Computed values

Formula; Case; Theory; Remark; E_B of occupied level 13 (numbered from the HOMO, degenerate levels grouped) [eV]; E_B of occupied level 14 (numbered from the HOMO, degenerate levels grouped) [eV]; E_B of occupied level 15 (numbered from the HOMO, degenerate levels grouped) [eV]; E_B of occupied level 16 (numbered from the HOMO, degenerate levels grouped) [eV]; E_B of occupied level 17 (numbered from the HOMO, degenerate levels grouped) [eV]; E_B of occupied level 18 (numbered from the HOMO, degenerate levels grouped) [eV]
gaseous Mo(NtBu)Cl2; name: (tert-butylimido)dichloromolybdenum; G0W0@ωB97X-D3(BJ)//ωB97X-D3(BJ); not checked against measurements; 13.5; 13.7; 14.6; 15.9; 16.3; 18.5